one Mn adatom on strained Ru(0001) (εxx = εyy = +1.5%); r²SCAN+rVV10 (remark: this method missed its lab check on metal adatoms); adsorption energy from the free atom (negative if bound): -3.712 eV
single Cu adatom on C-covered Pt(111) (θ_C = 0.25 ML); r²SCAN+rVV10 (remark: this method missed its lab check on metal adatoms; the program warned about an electronic state; the added element's arrangement is assumed); adsorption energy from the free atom (negative if bound): -3.548 eV